Simulation summary

| Crystal | Method | Remark | Result |
|---|---|---|---|
| Y–GaAs (110) interface | r²SCAN | - | interfacial energy γ -3.47 J/m^2 |
| rhombohedral RbLaSe2 (0001) deposited on hexagonal MoSe2 (0001) | r2SCAN+rVV10 with HSE06 band edges | - | valence band offset Ev(RbLaSe2) − Ev(MoSe2) 0.988 eV; conduction band offset Ec(RbLaSe2) − Ec(MoSe2) 2.46 eV |
| trirutile MgSb2O6 (001) deposited on monoclinic BiVO4 (11-1) | r2SCAN+rVV10 | - | work of separation per unit area 1.02 J/m^2; shortest nearest-neighbour distance across the interface 1.99 angstrom; interface dipole (ID) 1.46 eV |
| fcc Au (111) deposited on monoclinic As2Te3 (100) | r2SCAN+rVV10 | this method failed a lab check: work of separation | work of separation per unit area 0.699 J/m^2 |
| cubic SrTiO3 (100) deposited on rhombohedral MoS2 (0001) | r2SCAN+rVV10 with HSE06 band edges | - | valence band offset Ev(SrTiO3) − Ev(MoS2) -1.18 eV; conduction band offset Ec(SrTiO3) − Ec(MoS2) 0.749 eV |
| Mo0.75W0.25Te2/WSe2 heterobilayer | HSE06 with r2SCAN's spin-orbit shift | - | calculated band gap of WSe2 1.72 eV; calculated band gap of Mo0.75W0.25Te2 1.33 eV |
| In0.125Ga0.875P/Al0.875Ga0.125As0.625P0.375 on GaP(001) | HSE06 + SOC | - | conduction band offset Ec(Al0.875Ga0.125As0.625P0.375) − Ec(In0.125Ga0.875P) -0.432 eV; valence band offset Ev(In0.125Ga0.875P) − Ev(Al0.875Ga0.125As0.625P0.375) 0.0922 eV; calculated band gap of In0.125Ga0.875P 2.11 eV; calculated band gap of Al0.875Ga0.125As0.625P0.375 1.77 eV |
| fcc Pt (111) deposited on scheelite-type ZrGeO4 (001) | r2SCAN+rVV10 | this method failed a lab check: work of separation | work of separation per unit area 1.17 J/m^2 |